Calculated properties

We ran DFT-r2SCAN on Sn₂SrCs₂Se₂S₂ (space group C2/m, #12) (remark: doubtful: the cell and its end members may not have kept one structure) and found that its energy relative to the composition-weighted average of Cs₂SrSn₂Se₄ and Cs₂SrSn₂S₄ in their C2/m forms is -2.283 meV per atom.
We ran DFT-PBEsol on Pd4AgAu3 (space group R-3m) and found that its DOS within ~0.4 eV of E_F is 0.760 states/eV per atom, its highest Gamma-point phonon wavenumber of the calculated cell is 203.7 cm⁻¹ and its energy relative to the composition-weighted average of PdAg and PdAu in their R3̄m forms is -10.96 meV per atom.